Simulation summary

Calculations on Sn3Te4 (R-3m) (scheme: MBD-FI, parts: layers) with HSE06+TS (on r²SCAN+rVV10's structures) yield a HSE06 exfoliation energy E_exf with TS dispersion correction of 21.1 meV/Å^2. Calculations on MgHg4Te5 (I-4) with DFT-r2SCAN yield a ΔE_f of -0.36 eV atom⁻¹. Calculations on Ni13Pd2 (P-1) with DFT-r2SCAN yield a mass density of 9.52 g/cm^3, an E_hull (compound itself excluded from the hull) of 108 meV atom⁻¹, a cohesive energy E_c of 4.48 eV atom⁻¹ and a N(E_F) of 1.16 per eV per atom. Calculations on CuBe8Sn4Si3P16 (I-4) with DFT-r2SCAN yield a mass density of 3.40 g/cm^3, an E_hull (compound itself excluded from the hull) of 80 meV atom⁻¹, a cohesive energy E_c of 3.89 eV atom⁻¹ and a N(E_F) of 0.21 per eV per atom. With r²SCAN+rVV10, we obtain for Hf4ZnGa10Al (P4mm) a bulk modulus of 115 GPa. Calculations on the (210) surface of PtSnSe (P213) with r²SCAN+rVV10 yield a surface energy per unit area of 1.27 J m⁻². Calculations on CaZn2N2 (P-3m1) with DFT-HSE06 yield a cell volume per atom of 12.3 Å³/atom. With DFT-r2SCAN, we obtain for ScFeIr (Imma) a largest site-resolved magnetic moment of 2.80 μ_B, a magnetization of 0.63 T, a spin polarization ratio at the Fermi energy (absolute value) of 10 % and an energy change from FM to the most stable non-FM ordering of 23 meV per magnetic atom.